Pt5Te6 (space group P-31c), (11-24) surface
functional: r2SCAN+D4
surface energy: 0.41 J/m2

(110)-oriented LiBiS₂ surface (space group Fd3̄m)
functional: r²SCAN
surface energy: 0.39 J/m2